Crystal  Space group  System  Theory  Bulk modulus [GPa]  expt.
rutile hafnium oxide  P42/mnm, no. 136  -  CHGNet 0.3.0 (machine-learned potential)  216  HfO2 (PbCl2 type, Pnma): bulk modulus 340 GPa
InS (indium monosulfide)  P63/mmc, no. 194  -  r²SCAN+rVV10+SOC  32  -
BiFe2AlO6  R3, no. 146  -  MACE-MPA-0 (machine-learned potential)  155  -
LaB6 (lanthanum hexaboride)  Pm-3m, no. 221  -  DFT (LDA)  190  bulk modulus 173 GPa (CaB6 type)
GeZrO4  Cmmm, no. 65  -  DFT (LDA)  238  GeZrO4 (I41/a): bulk modulus 238 GPa
VN (vanadium nitride)  Fm-3m, no. 225  -  DFT-PBEsol  346  VN (B1, Fm-3m): bulk modulus 268 GPa (film on MgO substrate)
TaNbC2  Pmm2, no. 25  -  DFT-PBEsol  299  -
Pb5ZnS4Se2  C2/m, no. 12  -  SevenNet-l3i5 (machine-learned potential)  21  -
Co4Ni4Ge3Si5  Pm, no. 6  -  MACE-MPA-0 (machine-learned potential)  167  -
PbTiO2Te  P4mm, no. 99  -  DFT-PBEsol  96  -
La2ReO5  P4/n, no. 85  -  MACE-MPA-0 (machine-learned potential)  132  -
TaMoO4  P21/c, no. 14  -  MACE-MPA-0 (machine-learned potential)  227  -
Al3PAs2  I-4m2, no. 119  -  DFT (LDA)  79  -
Sr3CuFe2O6  P4/mmm, no. 123  -  MACE-MPA-0 (machine-learned potential)  93  -
MgO  Fm-3m  -  WC  145  bulk modulus 167 GPa (rock-salt, extrapolated to the athermal limit)
GaP (gallium phosphide)  P63mc, no. 186  on the lattice of InP  BLYP  14  unstrained GaP (F-43m): bulk modulus 89.8 GPa (adiabatic, ultrasonic)
Th2Zn  I4/mcm, no. 140  -  DFT-PBEsol  76  -
CdZnSe2  P3m1, no. 156  -  MACE-MPA-0 (machine-learned potential)  47  -
Ga2InN3  Immm, no. 71  -  DFT-PBE  184  -
Pb2BiTaS6  C2/m, no. 12  -  PET-OMat-S (machine-learned potential)  59  -
Fe4Ir2PtNi  C2/m, no. 12  -  MACE-MPA-0 (machine-learned potential)  192  -
Zn2NiO3  P-3m1  on the lattice of Mn2NiO3  PET-OMat-S (machine-learned potential)  115  -
BaRuBi2  I4/mmm, no. 139  -  SevenNet-l3i5 (machine-learned potential)  45  -
Al3P2Sb  P3m1, no. 156  on the lattice of Ga3P2Sb  PET-OMAD-S+D3(BJ) (machine-learned potential)  79  -
ZrCoP  F-43m  -  SevenNet-0 (machine-learned potential)  166  -
InGa2P3  I-4m2  -  DFT (r2SCAN)  81  -
Sc5FeSb3  P63/mcm, no. 193  -  MACE-MPA-0 (machine-learned potential)  65  -
Zn6SSe5  Cm, no. 8  -  PET-OMAD-S+D3(BJ) (machine-learned potential)  70  -
VTiCN  P4/mmm, no. 123  -  SevenNet-0 (machine-learned potential)  271  -
B2 MgSc  -  -  PET-MAD-S 1.6 (machine-learned potential)  52  -
Mn3InC  Pm-3m, no. 221  -  MACE-MPA-0 (machine-learned potential)  141  -
B5AlP4As2  Cm, no. 8  -  MACE-MPA-0 (machine-learned potential)  134  -